First-principles data

PBEsol run on Pca2₁ Hf₀.₅Zr₀.₅O₂ with 6.25% Mn on cation sites, compensated by vacancies on 3.12% of O sites, 0 GPa, one Hf₁₅Zr₁₅Mn₂O₆₂ quasirandom supercell, spatially uniform +P to −P switching, tetragonal pathway (remark: not checked against measurements) finished: switching barrier = 41.6 meV per formula unit, energy of the reversed state relative to the start, with the dopants left in place = 21.1 meV per formula unit, spontaneous polarization (half the charge switched along c) = 46.5 μC/cm²
LDA run on polar orthorhombic (Pca21) Hf0.5Zr0.5O2 with Yb on 6.25% of the cation sites and compensating vacancies on 1.56% of the O sites, stress-free, one quasi-random Hf15Zr15Yb2O63 cell, uniform polarization reversal with oxygen crossing the cation planes, through Pbcm (remark: not checked against measurements) finished: switching barrier = 149.2 meV per formula unit, energy of the reversed state relative to the start, with the dopants left in place = 2.8 meV per formula unit, spontaneous polarization (half the charge switched along c) = 66.3 μC/cm²
r²SCAN+rVV10 run on HfO₂:Zr (Pca2₁, Zr on 50% of cation sites), zero external stress, one special quasi-random Hf₁₆Zr₁₆O₆₄ cell, domain-wall-free switching with interchange of the spacer and polar layers (remark: not checked against measurements; another path to the same state is lower) finished: switching barrier = 98.9 meV per formula unit
HSE06 on r²SCAN+rVV10 geometries run on wurtzite GaN with Y on 8.33% of the cation sites, (0001) film at -3% biaxial strain, one quasi-random Ga44Y4N48 cell, lowest unconstrained path found for polarization reversal in 48 formula units (remark: not checked against measurements) finished: switching barrier = 99.6 meV per formula unit
LDA run on Pca2₁ HfO₂ with 3.12% Sr on cation sites, compensated by vacancies on 1.56% of O sites, (111) film, equibiaxial strain +3%, one SQS realization (Hf₃₁SrO₆₃), lowest unconstrained path found for polarization switching in 32 f.u. (remark: not checked against measurements; the path passes a structure below both polar states) finished: switching barrier = 16.4 meV per formula unit
r2SCAN run on wz-AlN:Mg,Ti with 8.33% Mg and 8.33% Ti as percentages of all cation sites, (0001) film, equibiaxial strain -3%, one SQS realization (Al₄₀Mg₄Ti₄N₄₈), lowest unconstrained path found for polarization switching in 48 f.u. (remark: not checked against measurements) finished: switching barrier = 86.1 meV per formula unit
r2SCAN run on wurtzite Al0.67Sc0.33N with In on 2.08% of the cation sites, stress-free, one quasi-random Al31Sc16InN48 cell, lowest unconstrained path found for polarization reversal in 48 formula units (remark: not checked against measurements) finished: switching barrier = 67.3 meV per formula unit
PBEsol run on Al,Y-codoped polar orthorhombic (Pca2_1) HfO₂ with Al on 6.25% and Y on 6.25% of the cation sites and compensating vacancies on 3.12% of the O sites, zero stress, one Hf₂₈Al₂Y₂O₆₂ SQS supercell, coherent switching, oxygen moving across the cation planes, Pbcm pathway (remark: not checked against measurements; the polar phase is strongly distorted) finished: switching barrier = 157.3 meV per formula unit, energy of the reversed state relative to the start, with the dopants left in place = 17.9 meV per formula unit, spontaneous polarization (half the charge switched along c) = 83.9 μC/cm²
HSE06 on r²SCAN+rVV10 geometries run on ZnO (wurtzite), Mg content 66.7% of cation sites, zero stress, one Mg₃₂Zn₁₆O₄₈ SQS supercell, coherent switching path through the planar layered-hexagonal structure (remark: not checked against measurements; the path passes a structure below both polar states) finished: switching barrier = 27.5 meV per formula unit
r2SCAN run on polar orthorhombic (Pca21) Hf₀.₅Zr₀.₅O₂ with Gd on 3.12% of the cation sites and Ta on 3.12% of the cation sites, zero external stress, one special quasi-random Hf₁₅Zr₁₅GdTaO₆₄ cell, domain-wall-free switching with interchange of the spacer and polar layers (remark: not checked against measurements; another path to the same state is lower) finished: switching barrier = 61.3 meV per formula unit
HSE06 on r²SCAN+rVV10 geometries run on Al₀.₇₅Sc₀.₂₅N (wurtzite), La content 8.33% of cation sites, (0001) layer under equibiaxial strain of 0%, one Al₃₂Sc₁₂La₄N₄₈ special quasi-random cell, domain-wall-free polarity inversion through the h-BN-like layered structure (remark: not checked against measurements) finished: switching barrier = 338.0 meV per formula unit
PBEsol run on Pca2₁ ZrO₂ with 12.5% B on cation sites, compensated by vacancies on 3.12% of O sites, zero stress, one Zr₂₈B₄O₆₂ SQS supercell, coherent switching, oxygen moving across the cation planes, Pbcm pathway (remark: not checked against measurements; the polar phase is strongly distorted) finished: switching barrier = 213.5 meV per formula unit, energy of the reversed state relative to the start, with the dopants left in place = -3.9 meV per formula unit, spontaneous polarization (half the charge switched along c) = 80.0 μC/cm²
HSE06 on r²SCAN+rVV10 geometries run on polar orthorhombic (Pca21) ZrO2 with La on 6.25% of the cation sites, Ge on 3.12% of the cation sites and compensating vacancies on 1.56% of the O sites, stress-free, one quasi-random Zr29La2GeO63 cell, uniform polarization reversal with the polar and spacer layers swapping roles (remark: not checked against measurements; includes an atom's hop to another site) finished: switching barrier = 23.9 meV per formula unit
LDA run on polar orthorhombic (Pca21) HfO2 with La on 3.12% of the cation sites and Ta on 3.12% of the cation sites, stress-free, one quasi-random Hf30LaTaO64 cell, uniform polarization reversal through the tetragonal structure (remark: not checked against measurements) finished: switching barrier = 69.9 meV per formula unit, energy of the reversed state relative to the start, with the dopants left in place = -3.6 meV per formula unit, spontaneous polarization (half the charge switched along c) = 55.9 μC/cm²
r2SCAN run on polar orthorhombic (Pca21) ZrO2 with Mg on 3.12% of the cation sites and compensating vacancies on 1.56% of the O sites, (111) film at 0% biaxial strain, one quasi-random Zr31MgO63 cell, lowest unconstrained path found for polarization reversal in 32 formula units (remark: not checked against measurements; its saddle is one of uniform reversal) finished: switching barrier = 29.3 meV per formula unit
PBEsol run on polar orthorhombic (Pca21) HfO2 with In on 12.5% of the cation sites and Nb on 12.5% of the cation sites, stress-free, one quasi-random Hf24In4Nb4O64 cell, uniform polarization reversal with the polar and spacer layers swapping roles (remark: not checked against measurements) finished: switching barrier = 55.3 meV per formula unit, energy of the reversed state relative to the start, with the dopants left in place = 0.7 meV per formula unit, spontaneous polarization (half the charge switched along c) = 53.8 μC/cm²
r2SCAN run on polar orthorhombic (Pca2_1) Hf₀.₅Zr₀.₅O₂, Ge on 6.25% of cation sites, uncompensated O vacancies on 3.12% of O sites, zero external stress, one special quasi-random Hf₁₅Zr₁₅Ge₂O₆₂ cell, domain-wall-free switching with interchange of the spacer and polar layers (remark: not checked against measurements) finished: switching barrier = 60.9 meV per formula unit, energy of the reversed state relative to the start, with the dopants left in place = 35.6 meV per formula unit, spontaneous polarization (half the charge switched along c) = 40.6 μC/cm²
LDA run on Pca2₁ Hf₀.₅Zr₀.₅O₂ with 6.25% Gd on cation sites, compensated by vacancies on 1.56% of O sites, (001) film, equibiaxial strain -1%, one SQS realization (Hf₁₅Zr₁₅Gd₂O₆₃), lowest unconstrained path found for polarization switching in 32 f.u. (remark: not checked against measurements) finished: switching barrier = 32.7 meV per formula unit
PBEsol run on O-deficient orthorhombic Pca2_1 Hf₀.₅Zr₀.₅O₂ with uncompensated vacancies on 3.12% of the O sites, zero external stress, one special quasi-random Hf₁₆Zr₁₆O₆₂ cell, domain-wall-free switching with interchange of the spacer and polar layers (remark: not checked against measurements) finished: switching barrier = 62.7 meV per formula unit, energy of the reversed state relative to the start, with the dopants left in place = 14.7 meV per formula unit, spontaneous polarization (half the charge switched along c) = 55.5 μC/cm²
HSE06 on r²SCAN+rVV10 geometries run on ZnO (wurtzite), Mg content 16.7% of cation sites, (0001) layer under equibiaxial strain of -3%, one Zn₄₀Mg₈O₄₈ special quasi-random cell, domain-wall-free polarity inversion through the h-BN-like layered structure (remark: not checked against measurements) finished: switching barrier = 385.4 meV per formula unit
PBEsol run on Pca2₁ HfO₂ with 6.25% Sc on cation sites, compensated by vacancies on 1.56% of O sites, (001) film, equibiaxial strain -3%, one SQS realization (Hf₃₀Sc₂O₆₃), lowest unconstrained path found for polarization switching in 32 f.u. (remark: not checked against measurements; the path passes a structure below both polar states) finished: switching barrier = 24.2 meV per formula unit
HSE06 on r²SCAN+rVV10 geometries run on polar orthorhombic (Pca21) HfO₂ with Sc on 3.12% of the cation sites and Nb on 3.12% of the cation sites, 0 GPa, one Hf₃₀ScNbO₆₄ quasirandom supercell, spatially uniform +P to −P switching, tetragonal pathway (remark: not checked against measurements) finished: switching barrier = 73.5 meV per formula unit
LDA run on AlN (wurtzite), Lu content 16.7% of cation sites, (0001) layer under equibiaxial strain of -3%, one Al₄₀Lu₈N₄₈ special quasi-random cell, domain-wall-free polarity inversion through the h-BN-like layered structure (remark: not checked against measurements) finished: switching barrier = 596.0 meV per formula unit, energy of the reversed state relative to the start, with the dopants left in place = 4.1 meV per formula unit, spontaneous polarization (half the charge switched along c) = 139.5 μC/cm²
r2SCAN run on wz-AlN:Zn,Si with 25% Zn and 25% Si as percentages of all cation sites, zero stress, one Al₂₄Zn₁₂Si₁₂N₄₈ SQS supercell, coherent switching path through the planar layered-hexagonal structure (remark: not checked against measurements) finished: switching barrier = 402.2 meV per formula unit, energy of the reversed state relative to the start, with the dopants left in place = 10.5 meV per formula unit, spontaneous polarization (half the charge switched along c) = 139.1 μC/cm²
HSE06 on r²SCAN+rVV10 geometries run on polar orthorhombic (Pca21) ZrO₂ with Ca on 3.12% of the cation sites and Mo on 3.12% of the cation sites, zero stress, one Zr₃₀CaMoO₆₄ SQS supercell, coherent switching, oxygen moving across the cation planes, Pbcm pathway (remark: not checked against measurements) finished: switching barrier = 158.6 meV per formula unit
PBEsol run on hexagonal wurtzite Zn₀.₆₇Mg₀.₃₃O with 6.25% oxygen deficiency in the form of uncompensated vacancies, zero pressure, single Zn₃₂Mg₁₆O₄₅ SQS realization, lowest switching path found with all atoms free to move independently, 48 f.u. (remark: not checked against measurements) finished: switching barrier = 52.2 meV per formula unit
LDA run on Gd,Ge-codoped polar orthorhombic (Pca2_1) ZrO₂ with Gd on 6.25% and Ge on 3.12% of the cation sites and compensating vacancies on 1.56% of the O sites, 0 GPa, one Zr₂₉Gd₂GeO₆₃ quasirandom supercell, spatially uniform +P to −P switching, tetragonal pathway (remark: not checked against measurements; probably an upper bound) finished: switching barrier = 26.0 meV per formula unit
LDA run on Pca2₁ Hf₀.₅Zr₀.₅O₂ with 3.12% Mg on cation sites, compensated by vacancies on 1.56% of O sites, uniform switching with polar-spacer interchange, (001) film, ε_biax = -3%, one quasirandom Zr₁₆Hf₁₅MgO₆₃ cell (remark: not checked against measurements) finished: switching barrier = 58.6 meV per formula unit, energy of the reversed state relative to the start, with the dopants left in place = 30.1 meV per formula unit, spontaneous polarization (half the charge switched along c) = 59.9 μC/cm²
HSE06 on r²SCAN+rVV10 geometries run on wurtzite GaN with Ca on 25% of the cation sites and Zr on 25% of the cation sites, stress-free, one quasi-random Ga24Ca12Zr12N48 cell, lowest unconstrained path found for polarization reversal in 48 formula units (remark: not checked against measurements) finished: switching barrier = 40.0 meV per formula unit
r2SCAN run on Pca2₁ Hf₀.₅Zr₀.₅O₂ with 6.25% Sc on cation sites, compensated by vacancies on 1.56% of O sites, (001) film, equibiaxial strain -2%, one SQS realization (Hf₁₅Zr₁₅Sc₂O₆₃), lowest unconstrained path found for polarization switching in 32 f.u. (remark: not checked against measurements; the path passes a structure below both polar states) finished: switching barrier = 28.3 meV per formula unit
HSE06 on r²SCAN+rVV10 geometries run on Hf₀.₅Zr₀.₅O₂:C (Pca2₁, C on 3.12% of cation sites), 0 GPa, one Zr₁₆Hf₁₅CO₆₄ quasirandom supercell, spatially uniform +P to −P switching, tetragonal pathway (remark: not checked against measurements; the tetragonal structure is distorted) finished: switching barrier = 89.8 meV per formula unit
r2SCAN run on ZrO₂:(Sc,F) in the polar Pca2₁ phase, 12.5% cation-site Sc and 6.25% anion-site F, zero stress, one Zr₂₈Sc₄O₆₀F₄ SQS supercell, coherent switching, oxygen moving across the cation planes, Pbcm pathway (remark: not checked against measurements) finished: switching barrier = 124.3 meV per formula unit, energy of the reversed state relative to the start, with the dopants left in place = -0.1 meV per formula unit, spontaneous polarization (half the charge switched along c) = 63.6 μC/cm²